TASK run on O vacancy in the near-interface region of SiO2 on strained Si0.75Ge0.25(001) (matched to Si), layer: amorphous SiO2, distance from interface 1: 5.6 Å, bonded atoms: 2 Si (remark: one site in one model; shallow levels aren't counted) finished: lowest-energy charge state over the entire Si0.75Ge0.25 bandgap = 0.00 e